tetragonal Pt₈Cu (I4/mmm), Ni incorporated on the Pt sublattice (next to 2 Cu and 10 Pt), 12.5% Ni by MS1 (remark: doubtful) → total magnetic moment per cell 1.708 Bohr magnetons